Computed values

bare α-Al2O3(0001), O atom (bonded to C, and to Al of the surface) of intact adsorbed COS, coverage 0.73 per nm²
functional: HSE06 ΔSCF on r²SCAN+rVV10 geometries
remark: its lab check passed, but had no case like this
binding energy E_b of the oxygen 1s level with respect to the vacuum level of the surface without adsorbates (calibrated to one measured line): 537.90 eV
XPS chemical shift of O 1s from the substrate component: 2.66 eV

(CH₃)₂NNH₂* → N(CH₃)₂* + NH₂* on Ru(0001) precovered with 11.8 F atoms/nm², 1.02 nm² cell
functional: harmonic transition-state theory on r²SCAN+rVV10//rev-vdW-DF2
remark: the same calculation in rev-vdW-DF2 missed its lab check on clean surfaces' barriers; the barrier may be too high, as the path starts above the reactants' lowest state; may be too fast, as any rise to the separated fragments isn't counted
decadic logarithm of the forward rate coefficient in s⁻¹ at 200 °C: -3.0
decadic logarithm of the forward rate coefficient in s⁻¹ at 300 °C: -0.4
decadic logarithm of the forward rate coefficient in s⁻¹ at 400 °C: 1.5

GeH₄ on Ge(100)(2×1) with a single OH and a single H on each dimer, the OH groups aligned on one side of the row, coverage 0.78 per nm², intact
functional: rev-vdW-DF2//r²SCAN+rVV10
remark: not checked against measurements
adsorption energy E_ads (negative = exothermic): -0.26 eV

La/Ta co-doped tetragonal ZrO₂ (P42/nmc) with 6.25% La and 6.25% Ta on the cation sites, clamped to the polar phase's (001) plane at +2% biaxial strain, in its own lowest orientation, one quasi-random Zr28La2Ta2O64 cell
functional: HSE06 on r²SCAN+rVV10 geometries
remark: the same calculation in r2SCAN+rVV10 missed its lab check; the tetragonal cell is distorted, and is tetragonal only on average
energy difference from the polar Pca2_1 film, E − E_film(Pca2_1): 0.1 meV per formula unit